| Crystal | Space group | System | experiment | Theory | Remark | net magnetization [μB per atom] |
|---|---|---|---|---|---|---|
| tetragonal Pb2CrO4 | I41/acd | - | - | PBE+U | - | 0.00 |
| tetragonal MnFePt2 | I-4m2 | -1% uniaxial strain along [001] | - | GGA-PBE | - | 0.14 |
| rhombohedral CoFe | R-3m | - | CoFe (phase not stated): saturation moment per atom 2.4 μB (293 K) | WC | - | 2.07 |
| CoMnNiS4 | Imma | - | - | WC | - | 0.34 |
| tetragonal TaCrN2 | P4/mmm | - | - | optB86b-vdW | - | 0.57 |
| rhombohedral Na2Ni3SbO8 | R-3m | - | - | GGA-PBEsol | - | 0.21 |
| orthorhombic Co2ZrSnH6 | Amm2 | -0.8% biaxial strain in the (001) plane | - | GGA-PBEsol | - | 0.05 |
| VSe2 | P-3m1 | - | - | r²SCAN+rVV10 | doubtful | 0.36 |
| cubic Pb2CrReO6 | Fm-3m | - | - | GGA-PBE | doubtful | 0.10 |
| monoclinic Cs2BiVO4 | C2 | - | - | r²SCAN | - | 0.25 |
| orthorhombic CeCuZn | Imm2 | - | - | GGA-PBE | doubtful | 0.23 |
| orthorhombic Zr2VRu3Si3 | Amm2 | +4.5% uniaxial strain along [001], other dimensions held | - | GGA-PBEsol | - | 0.14 |